compound, method, remark, result
gas-phase reaction ZnMe(OiPr) → ZnHMe + Me2CO, transition-state theory on PBE0-D3(BJ), not checked against measurements, log10(k∞/s⁻¹) at 200 °C -1.7; log10(k∞/s⁻¹) at 300 °C 1.0; log10(k∞/s⁻¹) at 400 °C 2.8
gas-phase dissociative electron attachment e⁻ + YMe2 → YMe + CH3⁻, CCSD(T)//ωB97X-D3(BJ), not checked against measurements, thermochemical onset at 0 K 2.19 eV